corundum-type V2O3 (+3% uniaxial strain along [11-20], other dimensions held) was studied in DFT-r2SCAN, where its theoretical bandgap energy equals 0.00 eV. Experiment gives unstrained V2O3 (monoclinic, C2/c) an optical gap of 0.66 eV (low-temperature insulating phase).
Within DFT-r2SCAN, CuInSe2 [Cmmm] (P2/m order with 67% unlike pairs) is found to have a theoretical bandgap energy of 0.00 eV. As measured, CuInSe2 (tetragonal, I-42d) has a band gap of 1.01 eV (direct).
CdZnS2 [P-4m2] (-1.6% biaxial strain in the (110) plane) was studied in vdW-DF-cx, where its theoretical bandgap energy equals 1.56 eV.
Within rVV10, orthorhombic C10H6As4O4 [No. 69] (+2.4% biaxial strain in the (001) plane, other dimensions held) is found to have a theoretical bandgap energy of 0.00 eV.
Within evGW@r2SCAN, monoclinic Ge2Sb4SeTe7 [No. 6] (+3.38% shear strain between [010] and [001]) (remark: doubtful) is found to have a theoretical bandgap energy of 0.41 eV.
orthorhombic Ti3Pt2NiSi3 [No. 44] was studied in r2SCAN0, where its theoretical bandgap energy equals 1.99 eV.
Within DFT-PBEsol, monoclinic VPt4 [No. 12] (on the lattice of VAu4) is found to have a theoretical bandgap energy of 0.00 eV.
trigonal In2Ga3Al3As8 [No. 156] (-2.4% biaxial strain in the (10-10) plane) was studied in DFT-HSE06, where its theoretical bandgap energy equals 1.01 eV.
tetragonal GeI4 [No. 121] (at 6 GPa) was studied in HSE06+D3, where its theoretical bandgap energy equals 1.26 eV.
rhombohedral LiLu2FeO6 [No. 148] (spins 120° spiral) was studied in r2SCANh, where its theoretical bandgap energy equals 2.25 eV.
Mg2Cd2TeSe3 [Fmm2] was studied in revM06, where its theoretical bandgap energy equals 3.72 eV.
monoclinic NaSnF2Br [No. 11] (on the lattice of NaSnF2Cl) was studied in DFT-HSE06, where its theoretical bandgap energy equals 4.02 eV.
rhombohedral ScGaF6 [No. 148] was studied in GW (G0W0@r2SCAN), where its theoretical bandgap energy equals 11.33 eV.
C10H4Br2N4S4 [P21/c] (at 2 GPa) was studied in HSE06+D3(BJ), where its theoretical bandgap energy equals 1.90 eV.
tetragonal Ir3Co [No. 139] (+2% uniaxial strain along [001]) was studied in DFT (LDA), where its theoretical bandgap energy equals 0.00 eV.
Within r2SCANh, In2Al4As3Sb3 [P3m1] is found to have a theoretical bandgap energy of 0.64 eV.
Within DFT-HSE06, trigonal KTlBiH [No. 156] is found to have a theoretical bandgap energy of 0.00 eV.
tetragonal Cu4Si [No. 87] (+0.5% uniaxial strain along [110]) was studied in DFT-HSE06, where its theoretical bandgap energy equals 0.00 eV.
Within SCAN+rVV10, trigonal CaMgPd2Si2 [No. 164] is found to have a theoretical bandgap energy of 0.00 eV.
tetragonal MnIrCoAl [No. 131] was studied in DFT-HSE06, where its theoretical bandgap energy equals 0.00 eV.
Within MS0, rhombohedral Pb3Si13 [No. 160] (+3% uniaxial strain along [0001]) is found to have a theoretical bandgap energy of 0.00 eV.
orthorhombic Ag2SnSe2Te [No. 36] (at 1 GPa) was studied in DFT-HSE06, where its theoretical bandgap energy equals 0.87 eV.
Within HSE06+D3, rhombohedral Bi3SbSeTe5 [No. 160] is found to have a theoretical bandgap energy of 0.77 eV.
Within DFT-HSE06, cubic PtN2 [No. 205] (+0.5% uniaxial strain along [001]) is found to have a theoretical bandgap energy of 2.62 eV.